crystal, space group, functional, result
Ba2IrPtSn4, "Amm2, no. 38", r2SCAN meta-GGA, per-atom electron population of the occupied Ba(5p) states 6.0; occupied Ba 5p band center relative to the Fermi level -13.95 eV; per-atom electron population of the occupied Ir(5d) states 8.3; occupied Ir 5d band center relative to the Fermi level -2.42 eV; per-atom electron population of the occupied Pt(5d) states 9.1; occupied Pt 5d band center relative to the Fermi level -3.47 eV
ordered RbI0.75Cl0.25, "Cmmm, no. 65", r²SCAN+rVV10, per-atom electron population of the occupied Rb(4p) states 6.0; centroid of the occupied Rb 4p PDOS (E_VBM = 0) -9.49 eV; per-atom electron population of the occupied I(5p) states 5.7; centroid of the occupied I 5p PDOS (E_VBM = 0) -0.60 eV; per-atom electron population of the occupied Cl(3p) states 5.8; centroid of the occupied Cl 3p PDOS (E_VBM = 0) -1.39 eV
Ti3Ni2Pd2As4, "Pm, no. 6", r2SCAN meta-GGA, per-atom electron population of the occupied As(4s) states 1.6; occupied As 4s band center relative to the Fermi level -12.22 eV; per-atom electron population of the occupied As(4p) states 3.8; occupied As 4p band center relative to the Fermi level -4.36 eV
YMg7, "I4/mmm, no. 139", r2SCAN meta-GGA, per-atom electron population of the occupied Y(4d) states 3.0; occupied Y 4d band center relative to the Fermi level -1.09 eV
K5PuF9, "Cmc21, no. 36", r²SCAN+U, per-atom electron population of the occupied F(2p) states 5.7; centroid of the occupied F 2p PDOS (E_VBM = 0) -2.01 eV
Nb7Te6, "P-1, no. 2", r2SCAN meta-GGA, per-atom electron population of the occupied Nb(4d) states 4.4; occupied Nb 4d band center relative to the Fermi level -2.34 eV; per-atom electron population of the occupied Te(5s) states 1.7; occupied Te 5s band center relative to the Fermi level -12.24 eV; per-atom electron population of the occupied Te(5p) states 4.2; occupied Te 5p band center relative to the Fermi level -3.99 eV
RbSnIO6, "P6322, no. 182", r2SCAN meta-GGA, per-atom electron population of the occupied I(5p) states 1.5; centroid of the occupied I 5p PDOS (E_VBM = 0) -5.56 eV; per-atom electron population of the occupied O(2p) states 5.0; centroid of the occupied O 2p PDOS (E_VBM = 0) -1.95 eV
Y5Au4Ga, "P4/mmm, no. 123", r2SCAN meta-GGA, per-atom electron population of the occupied Y(4d) states 2.1; occupied Y 4d band center relative to the Fermi level -2.57 eV; per-atom electron population of the occupied Au(5d) states 9.6; occupied Au 5d band center relative to the Fermi level -5.06 eV; per-atom electron population of the occupied Ga(4s) states 1.2; occupied Ga 4s band center relative to the Fermi level -6.40 eV